First-principles data

1. Na$_4$LiI$_5$ (space group No. 71), neutral I monovacancy (site 3 of 3), 50-atom cell: r²SCAN net spin moment of the cell 1 μB, largest spin moment on one atom 0.033 μB
2. CaRu$_2$GeAs (space group No. 107): PBEsol density of states within about 0.2 eV of the Fermi level 0.552 states/eV per atom, shear modulus (Hill average) 61.58 GPa, Young's modulus (Hill average) 157.9 GPa, elastic constant C11 219.2 GPa, elastic constant C12 89.03 GPa, elastic constant C13 78.55 GPa
3. BaSr$_2$Pd$_2$ (1 1 0) (space group No. 36), 13.2 Å film: HSE06 work function 2.5 eV
4. TiNbPdZn (space group No. 99), neutral Pd monovacancy, 32-atom cell, from the pure elements: PET-OMAD-S (machine-learned potential) formation energy 2.1 eV
5. CsAsF4 (space group C2), (100) surface, 7.6 Å film: HSE06 electron affinity 1.5 eV
6. In$_7$GaTe$_3$Se$_5$ (space group No. 156), neutral In monovacancy (site 2 of 7), 48-atom cell, from the pure elements: r2SCAN+D3(BJ) formation energy 2.1 eV
7. Re$_2$SSe$_2$Te (space group No. 2), sheet, 2 layers: HSE06+D3 ionization energy 5.5 eV
8. V$_8$Au (1 0 0) (space group No. 139), 4.4 Å film: PBEsol density of states within about 0.2 eV of the Fermi level 1.344 states/eV per atom
9. Ti$_2$Sn (space group No. 194), Al on the Sn site, 1 in 12: rMS-RPBEl (remark: doubtful: it includes the strain energy of another functional's geometry) substitution energy 0.2 eV
10. Ti$_2$Co$_4$Al$_3$ (space group No. 164), neutral Ti-on-Co antisite (8-fold site), 36-atom cell, from the pure elements: PBEsol formation energy 1.7 eV
11. SnSi$_{15}$ (space group No. 156), neutral Si monovacancy (site 2 of 15), 64-atom cell: MS-PBEl density of states within about 0.4 eV of the Fermi level 0.083 states/eV per atom
12. InGa$_3$N$_4$ (space group No. 160), neutral Ga monovacancy (site 1 of 3), 32-atom cell: LDA (remark: doubtful: the moment doesn't fit the electron count, so bands are partly filled on this k-mesh) theoretical gap between filled and empty levels 0.000 eV
13. TiFePt$_2$ (space group No. 123), Ni on the Fe site, 1 in 8: LDA (remark: doubtful: it includes the strain energy of another functional's geometry) substitution energy -0.4 eV
14. ZrTi3Te8, I substituting for Te (next to 3 Ti) in a sheet, 1 in 24: r2SCAN+rVV10 (remark: doubtful) work function 4.9 eV
15. Y$_3$TaO$_7$ (space group No. 2), F on the O site (site 4 of 7), 1 in 28: r²SCAN net spin moment of the cell 1 μB, largest spin moment on one atom 0.185 μB
16. Ti$_2$Ni$_3$Cu (space group No. 164): r2SCAN+rVV10 theoretical band gap 0.0 eV